Computed values

| Compound | Symmetry | Method | ΔH$_f$ [eV/atom] |
|---|---|---|---|
| CaTe$_2$Zn | P-31m, no. 162 | DFT (PBEsol) | -0.79 |